With mBJ, we obtain for ordered In0.25Al0.75As0.75Sb0.25 [Amm2] a calculated bandgap of 1.29 eV.